First-principles data

When Sr₂TiPbO₆ [Fm3̄m] is calculated with r²SCAN, the density is 6.516 g/cm^3, the mean nearest-neighbor separation is 2.147 Å, the cell parameter a is 8.125 Å and the Sr-site bond length averaged over the 12 nearest neighbours is 2.874 Å. When In₅N₄Sb [R3m] is calculated with r²SCAN, the density is 6.671 g/cm^3, the mean nearest-neighbor separation is 2.231 Å, the cell parameter a is 3.492 Å, the cell parameter along the c axis is 53.17 Å and the N-site bond length averaged over the 4 nearest neighbours is 2.157 Å. We ran r²SCAN on KIrS₂ [P3̄m1] and found that its density is 6.013 g/cm^3, its mean nearest-neighbor separation is 2.600 Å, its cell parameter a is 3.689 Å, its cell parameter along the c axis is 6.923 Å and its K-site bond length averaged over the 8 nearest neighbours is 3.228 Å. When Cu₂TlGaSe₄ [I4̄] is calculated with r²SCAN, the density is 6.274 g/cm^3, the mean nearest-neighbor separation is 2.450 Å, the cell parameter a is 5.738 Å, the cell parameter along the c axis is 11.53 Å, the mean bond length at the Ga site for 4-fold coordination is 2.447 Å and the mean bond length at the Tl site for 4-fold coordination is 2.696 Å. When Ti2Ir [I4/mcm] is calculated with r²SCAN, the density is 9.409 g/cm^3, the mean nearest-neighbor separation is 2.630 Å, the cell parameter a is 6.066 Å, the cell parameter along the c axis is 5.525 Å and the Ti-site bond length averaged over the 15 nearest neighbours is 3.082 Å. We ran r²SCAN on LiHg₂TlSe₄ [I4̄2m] and found that its density is 6.778 g/cm^3, its mean nearest-neighbor separation is 2.597 Å, its cell parameter a is 6.107 Å, its cell parameter along the c axis is 12.20 Å and its mean bond length at the Se site for 4-fold coordination is 2.644 Å. When CsYLuF₇ [Amm2] is calculated with r²SCAN, the density is 5.088 g/cm^3, the mean nearest-neighbor separation is 2.278 Å, the cell parameter a is 4.350 Å, the cell parameter along the b axis is 6.935 Å, the cell parameter along the c axis is 11.46 Å and the Y-site bond length averaged over the 7 nearest neighbours is 2.225 Å. We ran r²SCAN on MgHf₂Pt₂ [Immm] and found that its density is 13.75 g/cm^3, its mean nearest-neighbor separation is 2.669 Å, its cell parameter a is 4.357 Å, its cell parameter along the b axis is 5.546 Å and its Hf-site bond length averaged over the 11 nearest neighbours is 3.012 Å. When RbRhS2 [R-3m] is calculated with r²SCAN, the density is 4.972 g/cm^3, the mean nearest-neighbor separation is 2.622 Å, the cell parameter a is 3.707 Å, the cell parameter along the c axis is 21.26 Å and the Rb-site bond length averaged over the 6 nearest neighbours is 3.224 Å. When Ge₃C [R3m] is calculated with r²SCAN, the density is 5.545 g/cm^3, the mean nearest-neighbor separation is 2.122 Å, the cell parameter a is 3.627 Å, the cell parameter along the c axis is 18.13 Å and the C-site bond length averaged over the 4 nearest neighbours is 2.131 Å. We ran HSE06 on CaZnO2 [Cmcm] and found that its density is 4.552 g/cm^3, its mean nearest-neighbor separation is 2.068 Å, its cell parameter a is 3.197 Å, its cell parameter along the b axis is 10.96 Å, its cell parameter along the c axis is 5.722 Å and its Ca-site bond length averaged over the 6 nearest neighbours is 2.434 Å. When SbP₅ [Cm] is calculated with r²SCAN+D3(BJ), the density is 3.567 g/cm^3, the mean nearest-neighbor separation is 2.277 Å, the cell parameter a is 10.84 Å, the cell parameter along the b axis is 3.440 Å, the cell parameter along the c axis is 8.152 Å and the angle β between the conventional lattice vectors a and c is 122.0 degrees.